Calculated properties

optB88-vdW//r²SCAN+rVV10 run on amorphous HfO2 with a surface F density of 6.7 nm⁻², reaction Hf(NMe2)4 → Hf(NMe2)3* + NMe2* (Hf(NMe2)4 = tetrakis(dimethylamido)hafnium), in-plane cell area 1.19 nm² (remark: not checked against measurements; one patch of a glass that a learned potential made; the slab has a lower form) finished: energy change of reaction from isolated reactants to adsorbed products = -2.88 eV
transition-state theory on r²SCAN+rVV10 run on clean (100)-oriented TiN surface, reaction [C4H10Si]H* + Ru(EtCp)2 → [C4H10Si]Ru(EtCp)* + EtCpH (Ru(EtCp)2 = bis(ethylcyclopentadienyl)ruthenium) at a full inhibitor layer of butylsilane (bound by SiH3(nBu) → SiC4H11* + ½ H2; 5.6 per nm²), at a gas pressure of 10 Pa, in a 1.78 nm² simulation cell (remark: not checked against measurements; from a constrained structure, not a true saddle; other bonds change too; with estimated vibrations) finished: log10 of the frequency factor for reaction of the adsorbed molecule in s⁻¹ at 250 °C = 13.5, decadic logarithm of the rate coefficient in s⁻¹ for reaction out of the adsorbed state at 250 °C = -58.9
rev-vdW-DF2//r²SCAN+rVV10 run on bare Ru(0001) surface, reaction RuO4 → RuO4* (between the inhibitors) at a full inhibitor layer of butanoic acid (bound by nPrCOOH → C4H7O2* + ½ H2; 6.3 per nm²), in-plane cell area 1.57 nm² (remark: not checked against measurements; the inhibitors move aside, over an unknown barrier) finished: energy change of reaction from isolated reactants to adsorbed products = -2.55 eV
transition-state theory on r²SCAN+rVV10 run on bare W(110), reaction [C11H26NSi]* + Hf(NMe2)4 → NMe2* + [C11H26NSi]Hf(NMe2)3* (Hf(NMe2)4 = tetrakis(dimethylamido)hafnium) at a full inhibitor layer of (dimethylamino)dimethyl(octyl)silane (bound by SiMe2(nOct)(NMe2) → SiC11H26N* + CH3*; 1.3 per nm²), 1.48 nm² cell, gas at 10 Pa (remark: not checked against measurements; from a constrained structure, not a true saddle; the final products' energy is unknown; with estimated vibrations) finished: log₁₀ of the net reaction rate per surface site (s⁻¹) at 150 °C, side reactions ignored = -28.8, log₁₀ of the net reaction rate per surface site (s⁻¹) at 250 °C, side reactions ignored = -24.6, log₁₀ of the net reaction rate per surface site (s⁻¹) at 350 °C, side reactions ignored = -21.7
optB88-vdW//r²SCAN+rVV10 run on bare Cu(111) surface, reaction Hf(NMe2)4 → C8H23HfN4* + H* (by C-H scission; Hf(NMe2)4 = tetrakis(dimethylamido)hafnium) at a full inhibitor layer of butyltrihydroxysilane (bound by Si(nBu)(OH)3 → SiC4H11O3* + ½ H2; 5.4 per nm²), less one molecule per cell,, in-plane cell area 1.48 nm² (remark: not checked against measurements; from a constrained structure, not a true saddle; the inhibitors move aside, over an unknown barrier; the reference layer relaxed to a lower form) finished: ΔE_TS (vs. separated reactants) = 2.33 eV, barrier height measured from the adsorbed state = 3.13 eV
transition-state theory on optB88-vdW//r²SCAN+rVV10 run on non-crystalline SiO2 with 4.1 surface OH groups per square nanometer, reaction [C6H5O]* + Ru(EtCp)2 → EtCp* + [C6H5O]Ru(EtCp) (Ru(EtCp)2 = bis(ethylcyclopentadienyl)ruthenium) at a full inhibitor layer of phenol (bound by phenol + OH* → C6H5O* + H2O; 4.1 per nm²), less one molecule per cell,, at a gas pressure of 10 Pa, in a 1.45 nm² simulation cell (remark: not checked against measurements; from a constrained structure, not a true saddle; one patch of a glass that a learned potential made; the final products' energy is unknown; the slab has a lower form; with estimated vibrations) finished: log₁₀ of the net reaction rate per surface site (s⁻¹) at 150 °C, side reactions ignored = -44.9, log₁₀ of the net reaction rate per surface site (s⁻¹) at 250 °C, side reactions ignored = -37.0, log₁₀ of the net reaction rate per surface site (s⁻¹) at 350 °C, side reactions ignored = -31.6